DFT results

Task: estimate the r2SCAN meta-GGA result for Zn3SeTe2 (space group Cc, #9).
Answer: hole effective mass (harmonic mean over directions) 0.246 m₀

Task: estimate the r2SCAN meta-GGA result for Cu2ZrSe2Te (space group Imm2, #44).
Answer: theoretical density 5.629 g/cm3, mean nearest-neighbour distance 2.465 Å, lattice constant a 4.136 Å, b 12.20 Å, c-axis lattice parameter 5.892 Å and mean distance between the zirconium site and the 4 closest atoms 2.668 Å

Q: What does MACE-MPA-0 (machine-learned potential) give for Zn2GaGe (space group Pmma, #51) (remark: doubtful: it relaxed to a cell whose proportions differ from the given one's by over 8%)?
A: The formation enthalpy is 0.07 eV per atom.

Task: estimate the DFT-LDA result for SnSTe (space group Pm, #6) (Pm chemical order, 43% hetero-pairs) (remark: doubtful: it includes the strain energy of another functional's geometry).
Answer: energy difference ΔE with respect to the Aem2 ordered configuration -39.16 meV atom⁻¹